First-principles data

formula, space group, functional, result
BaIn2, Imma, r2SCAN+rVV10, elongation of the equilibrium shape 1.24; flatness of the equilibrium shape 1.025; share of the equilibrium shape on its main form of face 40 %; mean surface energy of the equilibrium shape 0.71 J/m²; formation energy of a 5 nm particle -0.482 eV per atom; sphericity of the equilibrium shape 0.93
CaLa2Zn8, Immm, r2SCAN+rVV10, elongation of the equilibrium shape 1.02; flatness of the equilibrium shape 1.047; share of the equilibrium shape on its main form of face 27 %; mean surface energy of the equilibrium shape 1.15 J/m²; formation energy of a 5 nm particle -0.128 eV per atom; sphericity of the equilibrium shape 0.96
monoclinic Y4Al2O9, -, r2SCAN meta-GGA, elongation of the equilibrium shape 1.18; flatness of the equilibrium shape 1.14; share of the equilibrium shape on its main form of face 60 %; mean surface energy of the equilibrium shape 1.201 J/m²; formation energy of a 5 nm particle -3.554 eV per atom; sphericity of the equilibrium shape 0.86
AgCd2GaSe4, "I-42m, #121", r2SCAN+rVV10, elongation of the equilibrium shape 1; flatness of the equilibrium shape 1; share of the equilibrium shape on its main form of face 49 %; mean surface energy of the equilibrium shape 0.49 J/m²; formation energy of a 5 nm particle -0.513 eV per atom; sphericity of the equilibrium shape 0.93
Ta2W3Mo4, "P-3m1, #164", r2SCAN meta-GGA, elongation of the equilibrium shape 1.02; flatness of the equilibrium shape 1; share of the equilibrium shape on its main form of face 37 %; mean surface energy of the equilibrium shape 3.32 J/m²; formation energy of a 5 nm particle 0.291 eV per atom; sphericity of the equilibrium shape 0.95
AgZn2GaSe4, "I-42m, #121", r2SCAN+rVV10, elongation of the equilibrium shape 1; flatness of the equilibrium shape 1.01; share of the equilibrium shape on its main form of face 57 %; mean surface energy of the equilibrium shape 0.52 J/m²; formation energy of a 5 nm particle -0.564 eV per atom; sphericity of the equilibrium shape 0.92
α-Sr2VO4, -, r2SCAN meta-GGA, elongation of the equilibrium shape 1; flatness of the equilibrium shape 1.27; mean surface energy of the equilibrium shape 0.94 J/m²; formation energy of a 5 nm particle -2.942 eV per atom; sphericity of the equilibrium shape 0.91
Hf6CN2, "P-31m, #162", r2SCAN meta-GGA, elongation of the equilibrium shape 1.02; flatness of the equilibrium shape 1; share of the equilibrium shape on its main form of face 53 %; mean surface energy of the equilibrium shape 2.02 J/m²; formation energy of a 5 nm particle -0.893 eV per atom; sphericity of the equilibrium shape 0.90
ZrIn3, "I4/mmm, #139", r2SCAN meta-GGA, elongation of the equilibrium shape 1; flatness of the equilibrium shape 1.053; mean surface energy of the equilibrium shape 0.87 J/m²; formation energy of a 5 nm particle -0.174 eV per atom; sphericity of the equilibrium shape 0.92
Zr7N8, P-1, r2SCAN meta-GGA, elongation of the equilibrium shape 1.01; flatness of the equilibrium shape 1.04; share of the equilibrium shape on its main form of face 30 %; mean surface energy of the equilibrium shape 1.47 J/m²; formation energy of a 5 nm particle -1.716 eV per atom; sphericity of the equilibrium shape 0.83
Y2SnTe, "I41/amd, #141", r2SCAN+rVV10, elongation of the equilibrium shape 1.01; flatness of the equilibrium shape 1; share of the equilibrium shape on its main form of face 52 %; mean surface energy of the equilibrium shape 0.768 J/m²; formation energy of a 5 nm particle -1.098 eV per atom; sphericity of the equilibrium shape 0.84
Sc5Te4, "I4/m, #87", r2SCAN+rVV10, elongation of the equilibrium shape 1.71; flatness of the equilibrium shape 1; share of the equilibrium shape on its main form of face 58 %; mean surface energy of the equilibrium shape 0.62 J/m²; formation energy of a 5 nm particle -1.014 eV per atom; sphericity of the equilibrium shape 0.87
Li2Ga, "Cmcm, #63", r2SCAN+rVV10, elongation of the equilibrium shape 1.04; flatness of the equilibrium shape 1.188; share of the equilibrium shape on its main form of face 36 %; mean surface energy of the equilibrium shape 0.86 J/m²; formation energy of a 5 nm particle -0.211 eV per atom; sphericity of the equilibrium shape 0.94
ZnBeGe2N4, "I-4, #82", r2SCAN meta-GGA, elongation of the equilibrium shape 1.05; flatness of the equilibrium shape 1; share of the equilibrium shape on its main form of face 62 %; mean surface energy of the equilibrium shape 2.14 J/m²; formation energy of a 5 nm particle -0.333 eV per atom; sphericity of the equilibrium shape 0.916
Er4BTe3, "Cmmm, #65", r2SCAN+rVV10, elongation of the equilibrium shape 1.03; flatness of the equilibrium shape 1.026; share of the equilibrium shape on its main form of face 66 %; mean surface energy of the equilibrium shape 0.73 J/m²; formation energy of a 5 nm particle -1.108 eV per atom; sphericity of the equilibrium shape 0.82
Sr6Rh5O15, R32, r2SCAN meta-GGA, elongation of the equilibrium shape 1.93; flatness of the equilibrium shape 1; share of the equilibrium shape on its main form of face 64 %; mean surface energy of the equilibrium shape 1.01 J/m²; formation energy of a 5 nm particle -1.876 eV per atom
HgCd5O6, C2/m, r2SCAN meta-GGA, elongation of the equilibrium shape 1.02; flatness of the equilibrium shape 1.04; mean surface energy of the equilibrium shape 0.68 J/m²; formation energy of a 5 nm particle -1.001 eV per atom; sphericity of the equilibrium shape 0.82
chalcopyrite zinc tin diphosphide, "I-42d, #122", r2SCAN+rVV10, elongation of the equilibrium shape 1.083; flatness of the equilibrium shape 1; share of the equilibrium shape on its main form of face 34 %; mean surface energy of the equilibrium shape 1.00 J/m²; formation energy of a 5 nm particle -0.093 eV per atom; sphericity of the equilibrium shape 0.97
MnCo5Ga2, "I4/mmm, #139", r2SCAN meta-GGA, elongation of the equilibrium shape 1.03; flatness of the equilibrium shape 1; mean surface energy of the equilibrium shape 2.04 J/m²; formation energy of a 5 nm particle 0.045 eV per atom; sphericity of the equilibrium shape 0.95
HfTa2Se6, "C2/m, #12", rev-vdW-DF2, elongation of the equilibrium shape 1.08; flatness of the equilibrium shape 2.43; share of the equilibrium shape on its main form of face 52 %; mean surface energy of the equilibrium shape 0.35 J/m²; formation energy of a 5 nm particle -0.882 eV per atom; sphericity of the equilibrium shape 0.77
V2GaN MAX phase, -, r2SCAN meta-GGA, elongation of the equilibrium shape 1.48; flatness of the equilibrium shape 1; share of the equilibrium shape on its main form of face 41 %; mean surface energy of the equilibrium shape 1.823 J/m²; formation energy of a 5 nm particle -0.692 eV per atom; sphericity of the equilibrium shape 0.93
orthorhombic perovskite YbVO3, -, r2SCAN meta-GGA, elongation of the equilibrium shape 1.03; flatness of the equilibrium shape 1.04; share of the equilibrium shape on its main form of face 53 %; mean surface energy of the equilibrium shape 1.41 J/m²; formation energy of a 5 nm particle -3.030 eV per atom; sphericity of the equilibrium shape 0.95
FeCoSi, "Pnma, #62", r2SCAN meta-GGA, elongation of the equilibrium shape 1.02; flatness of the equilibrium shape 1.08; share of the equilibrium shape on its main form of face 19 %; mean surface energy of the equilibrium shape 1.86 J/m²; formation energy of a 5 nm particle -0.099 eV per atom; sphericity of the equilibrium shape 0.96
La10Pb3Sb3, "P-62m, #189", r2SCAN+rVV10, elongation of the equilibrium shape 1; flatness of the equilibrium shape 1.15; share of the equilibrium shape on its main form of face 35 %; mean surface energy of the equilibrium shape 0.95 J/m²; formation energy of a 5 nm particle -0.711 eV per atom; sphericity of the equilibrium shape 0.96